{"formula": "La3Mg2Ga9", "sg": "Immm, No. 71", "xc": "r²SCAN", "unscreened Drude plasma frequency ħω_p [eV]": 3.18, "minimum principal-axis bare plasma energy ħω_p,min [eV]": 2.65, "lowest plasmon energy [eV]": 13.31, "−Re(ε)/Im(ε) at a wavelength of 633 nm": 0.03, "absorptance averaged over the solar spectrum in the opaque limit [%]": 37, "visible light transmission (VLT) through a 10 nm film [%]": 16}
{"formula": "NiIrGe2", "sg": "Pmn21, No. 31", "xc": "r²SCAN", "unscreened Drude plasma frequency ħω_p [eV]": 3.64, "minimum principal-axis bare plasma energy ħω_p,min [eV]": 2.46, "lowest plasmon energy [eV]": 20.17, "absorptance averaged over the solar spectrum in the opaque limit [%]": 48, "visible light transmission (VLT) through a 10 nm film [%]": 24, "hyperbolic bandwidth [eV]": 0.12}
{"formula": "YCuC", "sg": "C2/m", "xc": "r²SCAN", "unscreened Drude plasma frequency ħω_p [eV]": 3.82, "minimum principal-axis bare plasma energy ħω_p,min [eV]": 3.23, "lowest plasmon energy [eV]": 13.89, "−Re(ε)/Im(ε) at a wavelength of 633 nm": 0.06, "absorptance averaged over the solar spectrum in the opaque limit [%]": 47, "visible light transmission (VLT) through a 10 nm film [%]": 35}
{"formula": "La2SnBi4", "sg": "I4/mmm, No. 139", "xc": "r²SCAN+rVV10", "unscreened Drude plasma frequency ħω_p [eV]": 5.44, "minimum principal-axis bare plasma energy ħω_p,min [eV]": 3.91, "lowest plasmon energy [eV]": 12.64, "−Re(ε)/Im(ε) at a wavelength of 633 nm": 0.23, "absorptance averaged over the solar spectrum in the opaque limit [%]": 34, "visible light transmission (VLT) through a 10 nm film [%]": 27}
{"formula": "Zr2Pd3", "sg": "Cmcm", "xc": "r²SCAN", "unscreened Drude plasma frequency ħω_p [eV]": 3.32, "minimum principal-axis bare plasma energy ħω_p,min [eV]": 3.04, "lowest plasmon energy [eV]": 11.42, "absorptance averaged over the solar spectrum in the opaque limit [%]": 48, "visible light transmission (VLT) through a 10 nm film [%]": 40, "hyperbolic bandwidth [eV]": 0.00}
{"formula": "ScHf2Zr", "sg": "Imm2, No. 44", "xc": "r²SCAN", "unscreened Drude plasma frequency ħω_p [eV]": 3.12, "minimum principal-axis bare plasma energy ħω_p,min [eV]": 2.57, "lowest plasmon energy [eV]": 7.86, "absorptance averaged over the solar spectrum in the opaque limit [%]": 42, "visible light transmission (VLT) through a 10 nm film [%]": 18, "hyperbolic bandwidth [eV]": 0.00}
{"formula": "Au5SnSi", "sg": "P4/mmm, No. 123", "xc": "r²SCAN", "unscreened Drude plasma frequency ħω_p [eV]": 6.52, "minimum principal-axis bare plasma energy ħω_p,min [eV]": 5.49, "lowest plasmon energy [eV]": 11.34, "−Re(ε)/Im(ε) at a wavelength of 633 nm": 0.68, "absorptance averaged over the solar spectrum in the opaque limit [%]": 29, "visible light transmission (VLT) through a 10 nm film [%]": 22}
{"formula": "Y2Ru5SnB2", "sg": "P4/mbm, No. 127", "xc": "r²SCAN", "unscreened Drude plasma frequency ħω_p [eV]": 3.43, "minimum principal-axis bare plasma energy ħω_p,min [eV]": 2.60, "lowest plasmon energy [eV]": 13.34, "absorptance averaged over the solar spectrum in the opaque limit [%]": 47, "visible light transmission (VLT) through a 10 nm film [%]": 36, "hyperbolic bandwidth [eV]": 0.00}
{"formula": "Mg2Pd5", "sg": "C2/c", "xc": "r²SCAN", "unscreened Drude plasma frequency ħω_p [eV]": 4.12, "minimum principal-axis bare plasma energy ħω_p,min [eV]": 3.71, "−Re(ε)/Im(ε) at a wavelength of 633 nm": 0.37, "absorptance averaged over the solar spectrum in the opaque limit [%]": 36, "visible light transmission (VLT) through a 10 nm film [%]": 25, "hyperbolic bandwidth [eV]": 0.00}
{"formula": "Nb2MoSb", "sg": "Ama2, No. 40", "xc": "r²SCAN", "unscreened Drude plasma frequency ħω_p [eV]": 4.08, "minimum principal-axis bare plasma energy ħω_p,min [eV]": 3.96, "lowest plasmon energy [eV]": 20.73, "absorptance averaged over the solar spectrum in the opaque limit [%]": 39, "visible light transmission (VLT) through a 10 nm film [%]": 12, "hyperbolic bandwidth [eV]": 0.00}
{"formula": "Pt8Ga2Si", "sg": "C2/m, No. 12", "xc": "r²SCAN", "unscreened Drude plasma frequency ħω_p [eV]": 3.64, "minimum principal-axis bare plasma energy ħω_p,min [eV]": 2.72, "lowest plasmon energy [eV]": 17.92, "−Re(ε)/Im(ε) at a wavelength of 633 nm": 0.11, "absorptance averaged over the solar spectrum in the opaque limit [%]": 38, "visible light transmission (VLT) through a 10 nm film [%]": 21}
{"formula": "NbCrB", "sg": "Pnma, No. 62", "xc": "r²SCAN", "unscreened Drude plasma frequency ħω_p [eV]": 3.35, "minimum principal-axis bare plasma energy ħω_p,min [eV]": 2.93, "lowest plasmon energy [eV]": 22.46, "absorptance averaged over the solar spectrum in the opaque limit [%]": 42, "visible light transmission (VLT) through a 10 nm film [%]": 17, "hyperbolic bandwidth [eV]": 0.00}
{"formula": "La3Pt8Sn", "sg": "R3m, No. 160", "xc": "r²SCAN", "unscreened Drude plasma frequency ħω_p [eV]": 2.68, "minimum principal-axis bare plasma energy ħω_p,min [eV]": 2.33, "lowest plasmon energy [eV]": 12.53, "absorptance averaged over the solar spectrum in the opaque limit [%]": 44, "visible light transmission (VLT) through a 10 nm film [%]": 18, "hyperbolic bandwidth [eV]": 0.00}
{"formula": "Sc5Ni4Cu", "sg": "P4/mmm, No. 123", "xc": "r²SCAN", "unscreened Drude plasma frequency ħω_p [eV]": 5.72, "minimum principal-axis bare plasma energy ħω_p,min [eV]": 4.78, "lowest plasmon energy [eV]": 13.35, "−Re(ε)/Im(ε) at a wavelength of 633 nm": 0.18, "absorptance averaged over the solar spectrum in the opaque limit [%]": 40, "visible light transmission (VLT) through a 10 nm film [%]": 51}
{"formula": "Mg3CoRh2Sn3", "sg": "P-62m, No. 189", "xc": "r²SCAN", "unscreened Drude plasma frequency ħω_p [eV]": 3.96, "minimum principal-axis bare plasma energy ħω_p,min [eV]": 3.90, "lowest plasmon energy [eV]": 15.79, "−Re(ε)/Im(ε) at a wavelength of 633 nm": 0.36, "absorptance averaged over the solar spectrum in the opaque limit [%]": 41, "visible light transmission (VLT) through a 10 nm film [%]": 34}
{"formula": "SrLaAgIn", "sg": "F-43m", "xc": "r²SCAN", "unscreened Drude plasma frequency ħω_p [eV]": 3.90, "lowest plasmon energy [eV]": 10.48, "−Re(ε)/Im(ε) at a wavelength of 633 nm": 0.13, "absorptance averaged over the solar spectrum in the opaque limit [%]": 44, "visible light transmission (VLT) through a 10 nm film [%]": 28, "mean interband ε″ (800–2500 nm)": 22}